Calculated properties

compound  functional  remark  dissociation energy at 0 K [eV]
Cl atom loss from gas-phase SnCl$_{3}$(NH$_{2}$)⁻ to give SnCl$_{2}$(NH$_{2}$)⁻  ωB97M-V//ωB97X-D3(BJ)  not checked against measurements  2.22
removal of one neutral SiH$_{3}$ fragment from the free AsH$_{2}$(SiH$_{3}$)⁻ ion to leave AsH$_{2}$⁻  ωB97M-V//ωB97X-D3(BJ)  not checked against measurements; the ion is at best metastable  1.13